Calculations on TaMoN in P4/nmm (at 6 GPa) with DFT-r2SCAN yield a relative volume change of -1.792 %.
Calculations on Al<sub>2</sub>Mg<sub>2</sub>Se<sub>5</sub> in P-3m1, trigonal (P = 1 GPa) with HSE06+D3 yield a relative volume change of -2.701 %.
Calculations on CoCr<sub>2</sub>Rh<sub>4</sub>V in I4/mmm, tetragonal (P = 6 GPa) with DFT-PBEsol (remark: doubtful) yield a relative volume change of -2.251 %.
With DFT-PBEsol, we obtain for Al4N2AsSb in P3m1 (at 15 GPa) a relative volume change of -11.72 %.
Calculations on C<sub>10</sub>H<sub>24</sub>N<sub>2</sub>NiO<sub>6</sub> in C2, monoclinic (P = 2 GPa) with r2SCAN+rVV10 (remark: doubtful: two programs disagree under rVV10) yield a relative volume change of -11.27 %.
With DFT-r2SCAN, we obtain for HfTi5C4 in P3m1 (at 4 GPa) a relative volume change of -2.537 %.
With DFT-r2SCAN, we obtain for In2B3N5 in I-4m2 (at 2 GPa) a relative volume change of -0.795 %.
Calculations on O in P42/mnm (at 4 GPa) with HSE06+D3 yield a relative volume change of -28.80 %.
With DFT-r2SCAN, we obtain for Ni<sub>3</sub>PtSi<sub>2</sub> in P-6m2, hexagonal (P = 1.5 GPa) a relative volume change of -0.683 %.
Calculations on Mg<sub>2</sub>MnS<sub>8</sub>Sc<sub>3</sub> in R-3m, rhombohedral (P = 1 GPa) with DFT-PBEsol yield a relative volume change of -1.288 %.
With DFT-r2SCAN, we obtain for Cl<sub>6</sub>CsRe in R-3m, rhombohedral (P = 2 GPa) a relative volume change of -10.51 %.
With DFT-r2SCAN, we obtain for ZnS in P63mc (at 7.5 GPa) a relative volume change of -7.668 %.
With DFT-PBEsol, we obtain for Rh2Co3 in I4/mmm (at 2 GPa) a relative volume change of -0.804 %.
With DFT-r2SCAN, we obtain for CrV<sub>5</sub>W<sub>2</sub> in I4/mmm, tetragonal (P = 12 GPa) a relative volume change of -4.584 %.
With DFT-PBEsol, we obtain for manganese silicon telluride in P-31c, trigonal (P = 6 GPa) (remark: not the ground state) a relative volume change of -15.81 %.
Calculations on CoPt2Pd2 in I4/mmm (at 10 GPa) with DFT-PBEsol yield a relative volume change of -3.750 %.